Computed values

1. zinc-blende InP [F-43m], Cl on P's site, neutral, Cl relaxed off the site, like an interstitial beside a vacancy: r²SCAN (remark: rough, as an atom is too loosely held to be harmonic) longitudinal force constant between Cl and each of the 2 nearest In atoms neighboring it or its starting site 2.8 eV/Å², k_stretch(Cl–In) for the 3rd–4th closest In to Cl among those adjacent to it or to its initial site 0.6 eV/Å²